First-principles data

HISS run on Mg3Y2LuN3O3 in C2/m, on the lattice of Mg3LuSc2N3O3 finished: calculated direct gap Eg,dir = 2.345 eV, directional harmonic mean hole mass ⟨1/mh*⟩⁻¹ = 0.342 m_0